Computed values

formula  system  method  remark  quadrupole coupling C_Q of ¹⁷O [MHz]
a-InGaZnO₄ (cooling rate 3 K/ps)  O atom (bonded to 1 In and 3 Zn at 1.92 to 2.36 Å), quenched sample no. 1, free of defects  HSE06 on r2SCAN geometries  such values missed their lab check; a learned potential made the glass  -2.39